{"compound": "Pca2_1 Hf0.5Zr0.5O2 (111) slab in vacuum (5 cation layers)", "system": "polar axis c, Hf and Zr in alternate planes, with 1 × (O replaced by 2 Cl) on each face per 45 Å² cell", "method": "r2SCAN+rVV10", "remark": "the same calculation in HSE06 missed its lab check; it may have no barrier to the lower form; only metastable; the k-mesh can miss a band edge", "E_vac − E_VBM(bulk) at the positive polar surface [eV]": 6.80, "bulk-based ionization potential (IP) of the negative polar face [eV]": 9.00}
{"compound": "a free-standing (001) film of 6 cation layers cut from tetragonal (P42/nmc) ZrO2", "system": "indexed on a 3.6 × 3.6 × 5.2 Å cell, with 3 H2O taken up on each face per 26 Å² cell", "method": "HSE06 on r2SCAN+rVV10 geometries", "remark": "not checked against measurements; the film left that phase as it relaxed, and what it became depends on the search; some molecules are loosely bound and turn easily; sensitive to the arrangement of H; the k-mesh can miss a band edge", "depth of the valence band maximum below the higher of the two surface vacuum levels [eV]": 6.33, "IP (surface with the lower vacuum level) [eV]": 6.14, "electron affinity E_ea of the termination with the higher vacuum energy [eV]": 0.84, "χ (surface with lower E_vac) [eV]": 0.65, "calculated bandgap (counting any surface states) [eV]": 5.5}
{"compound": "unsupported 6-cation-layer HfO2 (112) slab cleaved from the tetragonal P42/nmc phase", "system": "indexed on a 3.6 × 3.6 × 5.2 Å cell, bare, held to its symmetry", "method": "HSE06 on r2SCAN+rVV10 geometries", "remark": "this method missed its lab check; keeps its phase only while its symmetry is held; the k-mesh can miss a band edge", "ionization energy from the bulk VBM averaged over both surfaces [eV]": 7.00}